First-principles data

An O atom (bonded to 2 In and 1 Ga; 3.18 Å from the defect) at interstitial H (charge -1; as a hydroxyl; nearest metals Zn at 2.2 Å, Ga at 2.2 Å, Ga at 2.6 Å, Zn at 2.8 Å and In at 3.1 Å) in non-crystalline InGaZnO$_4$ was studied in LAK on r²SCAN geometries (remark: such values missed their lab check; a learned potential made the glass; metals trap two of the electrons, and in HSE06 such forms are almost never as stable as charge +1; includes a lasting rearrangement of the glass), where its ¹⁷O quadrupole coupling C_Q (eQV_zz/h) equals 4.94 MHz.
An O atom (bonded to 3 In; 3.95 Å from the defect) at an O vacancy holding two H (charge +2; as one H on metal and a hydroxyl; the missing O was bonded to 4 In; nearest metals In at 2.1 Å, In at 2.3 Å, In at 2.6 Å, In at 2.6 Å and In at 3.3 Å) in amorphous In-Ga-Zn oxide (In:Ga:Zn = 4:2:3) was studied in LAK on r²SCAN geometries (remark: such values missed their lab check; a learned potential made the glass), where its ¹⁷O quadrupole coupling C_Q (eQV_zz/h) equals 2.47 MHz.
Within HSE06 on r²SCAN geometries, an O atom (bonded to 3 In; 3.65 Å from the defect) at an O vacancy (charge +2; the missing O was bonded to 4 In; nearest metals In at 2.1 Å, In at 2.3 Å, In at 2.6 Å, In at 2.7 Å and Zn at 3.0 Å) in amorphous indium zinc oxide with an atomic In:Zn ratio of 1:1 (remark: such values missed their lab check; a learned potential made the glass; includes a lasting rearrangement of the glass) is found to have a ¹⁷O quadrupole coupling C_Q (eQV_zz/h) of 6.20 MHz.
Within HSE06 on r²SCAN geometries, an O atom (bonded to 2 Ga and 1 Zn; 2.50 Å from the defect) at an O vacancy holding two H (charge 0; as two H on metals; the missing O was bonded to 2 In and 1 Ga; nearest metals In at 1.8 Å, Ga at 1.8 Å, In at 2.3 Å, Ga at 3.1 Å and Ga at 3.2 Å) in amorphous mixed oxide of indium, gallium and zinc in the atomic proportions 1:3:2 (remark: such values missed their lab check; a learned potential made the glass) is found to have a ¹⁷O quadrupole coupling C_Q (eQV_zz/h) of 5.69 MHz.
Within r2SCAN, an O atom (bonded to 4 In; 2.81 Å from the defect) at interstitial H (charge -1; as H on metal; nearest metals In at 1.7 Å, In at 2.2 Å, Zn at 2.3 Å, Zn at 3.4 Å and In at 3.5 Å) in amorphous mixed oxide of indium, gallium and zinc in the atomic proportions 10:1:1 (remark: such values missed their lab check; a learned potential made the glass; usually not the lowest form at this charge; includes a lasting rearrangement of the glass) is found to have a ¹⁷O quadrupole coupling C_Q (eQV_zz/h) of 2.26 MHz and a quadrupolar asymmetry of 0.83.
An O atom (bonded to 3 Ga; 3.25 Å from the defect) at interstitial H (charge -1; as H on metal; nearest metals Ga at 1.6 Å, Ga at 2.3 Å, Ga at 2.6 Å, Ga at 2.7 Å and Ga at 3.1 Å) in non-crystalline Ga$_2$O$_3$ was studied in LAK on r²SCAN geometries (remark: such values missed their lab check; a learned potential made the glass; usually not the lowest form at this charge; includes a lasting rearrangement of the glass), where its ¹⁷O quadrupole coupling C_Q (eQV_zz/h) equals 4.69 MHz.
An O atom (bonded to 3 In; 2.71 Å from the defect) at an O vacancy holding two H (charge 0; as two H on metals; the missing O was bonded to 4 In; nearest metals In at 1.8 Å, In at 2.4 Å, In at 2.5 Å, In at 3.1 Å and In at 3.7 Å) in amorphous In2O3 was studied in r2SCAN (remark: such values missed their lab check; a learned potential made the glass), where its ¹⁷O quadrupole coupling C_Q (eQV_zz/h) equals 4.90 MHz and its quadrupolar asymmetry equals 0.32.
An O atom (bonded to 3 In and 1 Zn; 2.88 Å from the defect) at interstitial H (charge +1; as a hydroxyl; nearest metals In at 2.4 Å, Zn at 2.5 Å, In at 2.6 Å, Zn at 2.9 Å and In at 3.2 Å) in amorphous indium zinc oxide with an atomic In:Zn ratio of 5:1 was studied in r2SCAN (remark: such values missed their lab check; a learned potential made the glass), where its ¹⁷O quadrupole coupling C_Q (eQV_zz/h) equals 1.48 MHz and its quadrupolar asymmetry equals 0.40.